[r2SCAN] YbSnF6 (R-3, no. 148): calculated band gap including spin-orbit coupling = 0.00 eV
[r2SCAN] YbHCl (P4/nmm, no. 129): CBM effective mass = 0.59 m₀
[r2SCAN] SrCu5Al7 (Imm2, no. 44): G-modulus = 75.4 GPa, E-modulus = 182 GPa, ν = 0.21, crystallographic density Dx = 5.01 g/cc, hydrostatic bulk modulus = 103 GPa, universal anisotropy factor AU = 0.09
[r2SCAN+rVV10] SrCdInBr5 (C2/c, no. 15): ΔHf = -1.40 eV atom⁻¹
[HSE06] GePSe (Pnna, no. 52): calculated smallest direct band-gap energy Eg,dir = 2.41 eV, calculated band gap including spin-orbit coupling = 2.21 eV
[r2SCAN] Co5Al2GeB2 (P4/mbm, no. 127): number of 4p electrons per germanium atom in filled states = 3.0, normalized first moment of the occupied Ge 4p projected density of states about EF = -5.01 eV, number of 2p electrons per boron atom in filled states = 2.7, normalized first moment of the occupied B 2p projected density of states about EF = -5.13 eV
[r2SCAN] Ni8RhS8 (Fm-3m, no. 225): nickel site moment = 0.35 μB, rhodium site moment = 0.15 μB
[r2SCAN] Pd15Cu4In (P4/mmm): Pd 4d projected DOS at the Fermi level (states/eV per Pd atom) = 1.15, Cu 3d projected DOS at the Fermi level (states/eV per Cu atom) = 0.15, In 5s projected DOS at the Fermi level (states/eV per In atom) = 0.14, In 5p projected DOS at the Fermi level (states/eV per In atom) = 0.19
[r2SCAN+rVV10] C19H11Cl2MnN3 (P-1, no. 2): magnetization M = 0.14 Bohr magnetons per atom
[r2SCAN] VFe14Co (Cmmm, no. 65): number of 3d electrons per vanadium atom in filled states = 3.9, normalized first moment of the occupied V 3d projected density of states about EF = -2.58 eV, number of 3d electrons per iron atom in filled states = 6.8, normalized first moment of the occupied Fe 3d projected density of states about EF = -2.39 eV, number of 3d electrons per cobalt atom in filled states = 7.8, normalized first moment of the occupied Co 3d projected density of states about EF = -2.59 eV
[r2SCAN] LaCo2P2 (P4/nmm, no. 129): normalized first moment of the occupied P 3p projected density of states about EF = -4.23 eV
[HSE06] TlLaSe2 (R-3m, no. 166): calculated smallest direct band-gap energy Eg,dir = 2.67 eV, calculated band gap including spin-orbit coupling = 2.05 eV, calculated direct band gap with SOC = 2.50 eV
[r2SCAN] L21 Pd2ZrAl: ΔHf = -0.83 eV atom⁻¹
[r2SCAN] Sc2MgZr5 (Amm2, no. 38): incompressibility = 75 GPa
[r2SCAN] SrLaAu2 (Amm2, no. 38): C11 = 80.4 GPa, C12 = 47.4 GPa, C13 = 45.2 GPa, C22 = 72.1 GPa, C23 = 39.0 GPa, C33 = 83.5 GPa
[r2SCAN] Ti8MoSb2 (Immm, no. 71): unscreened plasma frequency = 1.70 eV, root-mean-square Fermi velocity = 1.81 ×10⁵ m/s, λ × ρ0 = 34.1 ×10⁻¹⁶ Ω m², minimum plasma frequency = 1.16 eV, maximum plasma frequency = 1.91 eV, resistivity scaling figure of merit ρλ for the best axis = 27.7 ×10⁻¹⁶ Ω m²